Q: What does DFT-PBEsol give for a thin (0001)-oriented layer of Ni2In3 (roughly 11 Å in thickness, outermost In sites occupied by Ag)?
A: The WF is 4.1 eV.

Task: estimate the DFT-PBE result for a (100) slab of TiPtSi2 (space group Pmn21) (thickness t = 8.0 Å).
Answer: WF 4.5 eV